tetragonal BaPdPbSi2 (barium palladium lead silicide) in No. 107 by LDA => mean atomic volume 22.1 Å³/atom